Computed values

Σ87 (11 -7 2)[11-2] symmetric tilt grain boundary in bcc Ta
functional: r2SCAN
remark: may depend on the cell's size
site-to-nucleus distance of the largest interstitial site: 2.11 Å

free-standing (010) slab of polar orthorhombic (Pca21) HfO2 with 6 cation layers, polar along c, each face carrying 2 NH3 per 26 Å² surface cell
functional: r2SCAN on r2SCAN+rVV10 geometries
remark: not checked against measurements; sensitive to the arrangement of H
magnitude of the vacuum-level step across the film: 0.01 eV

Ag interstitial in a-Ta4N5, seeded in the largest open-volume sites and relaxed, site-averaged
functional: RPBE on r2SCAN geometries
remark: not checked against measurements; a learned potential made the glass; the glass settled further at some sites
insertion energy relative to bulk Ag: 1.43 eV

reaction Ir(MeCp)* + O* → Ir* + cyclo[C(CH3)(O)CHCHCHCH]* on Ir(211)
functional: RPBE//rev-vdW-DF2
remark: the saddle is only one stage's, and another may be higher; the barrier may be too low, as DFT didn't follow the whole path; DFT didn't follow the whole path
activation barrier with respect to the separately adsorbed reactants: 3.28 eV

indium gallium zinc oxide [P2/m], (F_i + F_i) complex, Ga and Zn ordered in rows, charge -1, spin 1/2, about Cs symmetry, nucleus: In with 6 O at 2.14 to 2.24 Å, 3.12 Å from the atom with the most spin
functional: DD-PBE0 on HSE06 geometries
remark: this charge is never the stable one; the sign means little, as η is near 1
C_Q(¹¹⁵In): 170 MHz

molybdenum [Im-3m], unsupported 0.63-nm-thick nanosheet with (100) faces, made, 4-atomic-layer slab, ordered F adsorption on the top side at a coverage of 10.1 × 10¹⁴ atoms/cm², conduction along [011] at 300 K
functional: PBEsol on rescaled r2SCAN geometries
remark: not checked against measurements
width-normalized ballistic conductance: 6.34 G₀/nm
ballistic conductance per unit cross-sectional area: 0.785 ×10¹⁵ S/m²
ballistic conductance per area normalized to the bulk value: 0.636
electrical conductivity normalized to the bulk value for the same constant relaxation time: 0.375

the aqueous equilibrium [CoCl3(H2O)3]⁻ + Cl⁻ ⇌ [CoCl4]²⁻ + 3 H2O
functional: ωB97M-V/SMD//B3LYP-D4 with 12 explicit outer waters
remark: this method missed its lab check; the method's mean absolute error on like measurements is 1.8 log units
common logarithm of the equilibrium binding constant at 25 °C: -4.1
standard Gibbs free energy change for the reaction at 25 °C: 23.4 kJ mol⁻¹

intermediate in the aqueous cleavage of the Ge-O bond of GeH3-OH by H2O2 (keeping its O-O bond), 3 further explicit waters, etchant at 1 mol/L, associative path; at this point: adduct
functional: ωB97M-V/SMD//B3LYP-D4
bond order (Wiberg) of the Ge–O linkage to the departing fragment: 0.17
net atomic charge of the germanium centre from intrinsic atomic orbitals: 0.78 e
leaving O atom charge (IAO): -0.77 e

initial intermediate in aqueous-phase In–As bond breaking by HBr in the In(OH)2(H2O)–AsH2 cluster model of InAs, 3 further explicit waters, etchant at 1 mol/L, its parts already together, a path on which the metal first binds the new group; at this point: with the bond whole and a new group other than water on the metal
functional: ωB97M-V/SMD//B3LYP-D4
bond order (Wiberg) of the In–As linkage to the departing fragment: 0.96
net atomic charge of the indium centre from intrinsic atomic orbitals: 1.12 e
leaving As atom charge (IAO): -0.13 e
Wiberg index of the In–Br bond just formed: 0.73

reaction of adsorbed IrCl with adsorbed H to give adsorbed Ir and adsorbed HCl on Al/Ir-terminated IrAl(110)
functional: rev-vdW-DF2
transition-state Ir–Cl bond length for the bond being broken: 4.14 Å
d_TS(Cl-H), forming bond: 1.30 Å
rigid-slab imaginary frequency at the first-order saddle point, given as a positive number: 61 cm⁻¹
net Bader charge of the adsorbate at the transition state: -1.13 e
ZPE correction to E_a,fwd: 0.00 eV

hexafluorobutadiene adsorbed on hydroxylated bixbyite Y2O3(111), with 3.1 bridging OH per nm², coverage 0.52 per nm², reacted: split into C4F5 (on O and Y) and F (on Y), 1 C-F bond opened
functional: ωB97M-V//r2SCAN+rVV10
remark: not checked against measurements; other products may be lower
reaction energy for chemisorption from the gas, with reaction at the surface (negative = exothermic): -4.04 eV

Sn on In's site with added H near the interface of amorphous Al2O3 on amorphous In3GaZn2O8, 0.0 Å into the amorphous Al2O3 from interface 1
functional: HISS
remark: one site in one model; not checked against measurements
binding energy E_b referenced to an isolated H atom, positive for a bound state, with the defect charge unchanged at +1: 1.60 eV
binding energy of H relative to a free H atom (positive if bound), Fermi level at the VBM of amorphous In3GaZn2O8: 5.59 eV
E_bind of H (isolated-atom reference, positive = stable against loss of the atom), E_F at mid-gap of amorphous In3GaZn2O8: 4.00 eV
hydrogen binding energy (positive when bound, relative to the free atom) for E_F at the bottom of the conduction band of amorphous In3GaZn2O8: 2.41 eV